[rVV10] Zr3SSeTe4 in P3m1, No. 156, +2% biaxial strain in the (0001) plane (remark: without LO-TO splitting): ω_max(Γ) = 256 cm^-1
[GGA-PBEsol] BiFeO3 in Pm, No. 6 (remark: not the ground state; without LO-TO splitting): ω_max(Γ) = 618 cm^-1; vs lab value: BiFeO3 (R3c): highest zone-centre phonon 598.84 cm⁻¹ (E mode, highest Raman-active mode)
[DFT-LDA] ordered Hg0.5Zn0.5S0.5Se0.5 in Pmm2, No. 25 (remark: doubtful: the gap is so narrow that the bands may be crossed or inverted): calculated minimum direct band gap = 0.046 eV
[GGA-PBEsol] Hf6CO2 in P-31m, No. 162: atomic volume = 15.2 Å3/atom